Crystal & System & Method & Remark & Thermodynamically stable charge state with E$_{F}$ at the valence band maximum of amorphous InGaZn$_{4}$O$_{7}$ [e] & Stable charge state at the CBM of amorphous InGaZn$_{4}$O$_{7}$ [e] \\
\hline
O vacancy near the amorphous Al$_{2}$O$_{3}$/amorphous InGaZn$_{4}$O$_{7}$ interface & in the amorphous Al$_{2}$O$_{3}$, 0.1 Å away from interface 1 & HISS & one site in one model; shallow levels aren't counted; a nearby site is lower; a lower state of another sort isn't counted; a lower structure may be missing & 2 & 0.00 \\
V_O plus 2 N replacing 2 neighboring O, near the a-HfO$_{2}$/a-InGaZn$_{4}$O$_{7}$ heterointerface & in the amorphous InGaZn$_{4}$O$_{7}$, 0.6 Å away from interface 1 & HSE06 hybrid DFT & one site in one model; shallow levels aren't counted; the defect moves or rebonds away from this site; includes a wider rearrangement of the stack & 4 & 0.00 \\